Calculated properties

Within rSCAN, Mg2Cd2S3Se (R3m) (remark: doubtful: it includes the strain energy of another functional's geometry) is found to have a formation energy from the elements of -1.2 eV per atom. rhombohedral PdRuSi4 (R-3m, rhombohedral) was studied in PBEsol, where its formation energy from the elements equals -0.3 eV per atom. Within SevenNet-0 (machine-learned potential), Zr3TaV8 (R3m) is found to have a formation energy from the elements of 0.0 eV per atom. Within TM, tetragonal Au3CrPt4 (I4/mmm, tetragonal) is found to have a formation energy from the elements of 0.0 eV per atom.